First-principles data

Calculations on Sn2CGe (space group P6_3mc) with DFT-PBEsol yield a mean atomic volume of 21.7 A^3/atom.

With PET-MAD-S 1.6 (machine-learned potential), we obtain for CdZnSeTe (space group R3m) a mean atomic volume of 28.7 A^3/atom.